DFT results

At the r²SCAN level, LiTaO$_{3}$ (R3c) (LiNbO$_{3}$-type, uniaxial compression along [0001], other stress components relaxed) (remark: past the first instability in r2SCAN) shows a Ta-O bond length (most elongated or least shortened bond) under a compressive strain of 14% of 2.012 Å, a Ta-O bond length (most elongated or least shortened bond) under a compressive strain of 16% of 2.009 Å, a Ta-O bond length (most elongated or least shortened bond) under a compressive strain of 18% of 2.009 Å, a Ta-O bond length (most elongated or least shortened bond) under a compressive strain of 20% of 2.011 Å, a Ta-O bond length (most elongated or least shortened bond) under a compressive strain of 22% of 2.019 Å and a Ta-O bond length (most elongated or least shortened bond) under a compressive strain of 24% of 2.034 Å.